DFT results

formula, space group, theory, field gradient Vzz (Ba) [×10²¹ V/m²], field gradient's asymmetry (Ba), quadrupole coupling size (Ba) [MHz], highest NQR line (Ba) [MHz]
BaU₂Te₅, I4/mcm, r2SCAN+rVV10, 0.165, 0.00, 0.942, 0.471